We ran a device simulation on DFT inputs on Na2CdGe2S6 (Cc) (wavelength: 355, thickness: 2000, diameter: 80, bias: 5, gap: HSE06, bands: semilocal, hole mobility: 2) (remark: with an input set by hand) and found that its hole mobility in the photodiode is 2.0 cm²/(V s).
We ran a device simulation on DFT inputs on high-temperature germanium disulphide (wavelength: 355, thickness: 2000, diameter: 50, bias: 3, gap: HSE06, bands: semilocal, hole mobility: 10.5) (remark: with an input set by hand) and found that its hole mobility in the photodiode is 10.5 cm²/(V s).
We ran AMSET (on r2SCAN's bands) on rock-salt BaTe (Fm-3m) (wavelength: 248, thickness: 2000, diameter: 80, bias: 5, gap: HSE06, bands: semilocal, electron mobility: 30, permittivity: 13) (remark: with an input set by hand) and found that its hole mobility in the photodiode is 15.3 cm²/(V s).